DFT results

With r2SCAN, we obtain for B-ditantalum pentoxide [C2/c, monoclinic] (at a pressure of 2 GPa) a largest Ta–ligand distance in the first coordination shell of 2.147 Å and a volumetric strain of -1.508 %.
Calculations on Ta₂WReS₈ [Pmm2, orthorhombic] ((010)-plane biaxial strain: +1%) with PBE+D3(BJ) yield a largest Ta–ligand distance in the first coordination shell of 2.460 Å and an out-of-plane strain normal to (010) of -0.260 %.